## amorphous ternary oxide containing gallium and zinc in a mole ratio of 1 to 5, O atom (bonded to 1 Ga and 2 Zn; 2.64 Å from the defect) at interstitial H (charge -1; as a hydroxyl; nearest metals Zn at 2.3 Å, Zn at 2.5 Å, Zn at 2.8 Å, Zn at 3.0 Å and Zn at 3.4 Å)
r²SCAN results
remark: such values missed their lab check; a learned potential made the glass; metals trap two of the electrons, and in HSE06 such forms are almost never as stable as charge +1; includes a lasting rearrangement of the glass
¹⁷O quadrupolar coupling constant C_Q: 3.91 MHz
electric-field-gradient (EFG) asymmetry η: 0.47

## amorphous In-Ga-Zn oxide (In:Ga:Zn = 1:2:1), O atom (bonded to 2 In and 1 Zn; 3.14 Å from the defect) at interstitial H (charge -1; as H on metal; nearest metals Zn at 1.7 Å, Ga at 1.9 Å, Zn at 2.4 Å, Ga at 2.5 Å and In at 3.4 Å)
LAK on r2SCAN geometries results
remark: such values missed their lab check; a learned potential made the glass; usually not the lowest form at this charge
¹⁷O quadrupolar coupling constant C_Q: -3.62 MHz

## non-crystalline In–Ga–Zn oxide with [In]:[Ga]:[Zn] = 2:1:3, O atom (bonded to 1 In and 3 Zn; 3.45 Å from the defect) at interstitial H (charge +1; as a hydroxyl; nearest metals Ga at 2.4 Å, In at 2.5 Å, Zn at 2.6 Å, Zn at 2.7 Å and In at 3.2 Å)
LAK on r2SCAN geometries results
remark: such values missed their lab check; a learned potential made the glass; includes a lasting rearrangement of the glass
¹⁷O quadrupolar coupling constant C_Q: 2.75 MHz

## non-crystalline In–Ga–Zn oxide with [In]:[Ga]:[Zn] = 1:1:2, O atom (bonded to 1 In and 2 Ga; to 1 In, 2 Ga and 1 Zn without the defect; 1.79 Å from the defect) at interstitial H (charge +1; as a hydroxyl; nearest metals Zn at 2.3 Å, Zn at 2.4 Å, Ga at 2.8 Å, Zn at 3.1 Å and Ga at 3.2 Å)
LAK on r2SCAN geometries results
remark: such values missed their lab check; a learned potential made the glass; the sign means little, as η is near 1
¹⁷O quadrupolar coupling constant C_Q: -2.62 MHz